Computed values

According to SevenNet-l3i5 (machine-learned potential), the Ti_Pt (q = 0) defect (site 3 of 3) in Ti₄CoPt₃Si₄ [Pm] (24-atom cell, chemical potentials of the pure elements) has a defect formation energy of 0.9 eV. According to DFT (PBEsol), the Au_Nb defect in monoclinic AlNbO₄ (1 in every 6 substituted) (remark: doubtful: two programs disagree under PBEsol) has a substitutional energy of 12.1 eV. According to HSE12, the (110) Sc₈AgGa₂ surface [C2/m] (13.3 Å thin film) has a calculated band gap Eg of 0.0 eV. At the DFT (PBEsol) level, the (110) KTiPSe₅ surface [C2/m] (13.5 Å thin film) shows a surface energy γ of 0.3 J/m^2. At the HSE06 hybrid DFT level, ordered KAuSe₁.₇₅S₀.₂₅ [Imm2] shows a calculated band gap Eg of 1.8 eV. At the AM05 level, TiVO₄ [C2/m] shows a largest atomic spin magnetic moment of 0.880 μB. At the PET-OMAD-S (machine-learned potential) level, Mg₄NbRh₅ [P4/mmm] shows a ΔHf of -0.4 eV per atom. According to r2SCAN meta-GGA, ordered Cs₃Ta₀.₅Nb₀.₅Po₄ [P4̄3m] has a ΔHf of -0.8 eV per atom. According to vdW-DF-cx, Ni₂B₂ClF₉ [P1] (far configuration) (remark: not the ground state; doubtful: it includes the strain energy of another functional's geometry) has a pair binding energy (negative = bound) of 0.305 eV. At the HSEsol level, the (100) surface of GeSi3 [P-4m2] (5.8 Å film, hydrogen-capped) shows an electron affinity χ of 3.1 eV. According to r2SCAN meta-GGA, the (010) surface of IrRh2In3 [Cmmm] (13.1 Å film) has a surface energy γ of 1.4 J/m^2. According to HSE06 hybrid DFT, PbSn₅Te₆ [C2/m] (remark: doubtful) has a CBM effective mass of 0.12 m_e. According to r2SCAN+rVV10, the S_O defect (4-fold site) in La₂Ni₂O₅ [C2/c] (1 in every 20 substituted) has a cell spin magnetic moment of 8 μB and a largest atomic spin magnetic moment of 1.593 μB. At the r2SCAN meta-GGA level, a neutral S vacancy (next to 1 Al, 2 Cr and 1 Mn) in Mn2Cr3AlS8 [R-3m] (28-atom cell) shows an average nearest-neighbor outward relaxation at the defect site of -0.059 Å and a maximum host-atom displacement of 0.407 Å. At the BEEF-vdW level, a (101̄0) surface slab of CoPt₂O₆ (~13 Å thick, indexed on the ordered crystal's axes) shows an electronic DOS in a window of about ±0.2 eV centered on the Fermi energy of 0.683 states/eV per atom, a spin polarization near EF of -20.82 % and a largest atomic spin magnetic moment of 2.611 μB. At the r2SCAN+D3(BJ) level, the (110) PdAgZn₂ surface [Fm3̄m] (8.7 Å thin film) (remark: doubtful) shows an electronic DOS in a window of about ±0.2 eV centered on the Fermi energy of 0.331 states/eV per atom. According to TASK, the v_As (q = 0) defect (site 3 of 8) in ordered Ga₀.₃₇₅Al₀.₆₂₅As [Pm] (32 atoms per supercell) has a cell spin magnetic moment of 1 μB and a largest atomic spin magnetic moment of 0.112 μB. At the HSE06 hybrid DFT level, Ba₂HgO₂Br₂ [C2/m] shows a calculated band gap Eg of 4.9 eV. At the PET-OMat-S+D3(BJ) (machine-learned potential) level, HfTiSnS₆ [R3] shows an arithmetic mean of the Voigt and Reuss shear moduli of 25.58 GPa, a Young's modulus E in the Hill approximation of 64.15 GPa, an elastic stiffness c11 of 123.8 GPa, an elastic stiffness c12 of 39.51 GPa, an elastic stiffness c13 of 15.50 GPa and an elastic stiffness c33 of 50.05 GPa. According to HSEsol, the (100) surface of CaPtAl [Pnma] (14.2 Å film) has a work function Φ of 4.1 eV. According to HISS, the (112̄0) RuCo₂Ni₂Al₅ surface [Cm] (6.1 Å thin film) has a calculated band gap Eg of 0.0 eV. According to TPSS, the v_S (q = 0) defect (next to 3 Hf) in a sheet of Hf₂TiS₄Se₂ (27 atoms per supercell) has an electron affinity χ of 5.2 eV. According to DFT-LDA, the v_O (q = 0) defect (3-fold site) in ScBiRu₂O₆ [R3] (30 atoms per supercell) (remark: doubtful: the average over energy may be far from the value at the Fermi level itself, and can even change the other way) has an electronic DOS in a window of about ±0.4 eV centered on the Fermi energy of 0.688 states/eV per atom. At the DFT-LDA level, the (110) surface of TaW [Fd-3m] (9.1 Å film) shows a work function Φ of 4.6 eV. According to HSE06 hybrid DFT, YLuSc₂Ta₄O₁₆ [C2] (remark: doubtful: it includes the strain energy of another functional's geometry) has an alloy formation enthalpy from the C2 parent compounds LuScTa₂O₈ and YScTa₂O₈ of 0.094 meV per atom. According to MACE-MPA-0 (machine-learned potential), a neutral Zn vacancy (next to 4 Ga and 8 Pd) in MgPd4Zn2Ga [P4/mmm] (32-atom cell, from the pure elements) has a defect formation energy of 1.1 eV. At the HSE06 hybrid DFT level, the (001) surface of MoPd2 [Cmcm] (11.1 Å film) shows an electronic DOS in a window of about ±0.2 eV centered on the Fermi energy of 0.594 states/eV per atom. According to DFT (PBEsol), a (100) film of HfAu4Ga (about 7 Å thick ({110} on the underlying tetragonal axes), with Ni for the outermost Au) (remark: doubtful) has an electronic DOS in a window of about ±0.2 eV centered on the Fermi energy of 0.705 states/eV per atom. At the r2SCAN-L level, La₂Ir₅Ni₅ [Pmmm] shows an electronic DOS in a window of about ±0.4 eV centered on the Fermi energy of 0.954 states/eV per atom. At the MACE-MPA-0 (machine-learned potential) level, Hf₃SnO₈ [P2] shows an alloy formation enthalpy from the Pbcn parent compounds SnO₂ and HfO₂ of 20.30 meV per atom. At the r2SCAN meta-GGA level, the (101) surface of Ti4WGe3 [I4/mcm] (6.8 Å film) shows a surface energy γ of 2.0 J/m^2. According to r2SCAN meta-GGA, a neutral Ca vacancy (next to 10 Al and 3 Pd) in Ca2PdCuAl4 [Amm2] (32-atom cell) has an electronic DOS in a window of about ±0.4 eV centered on the Fermi energy of 0.381 states/eV per atom.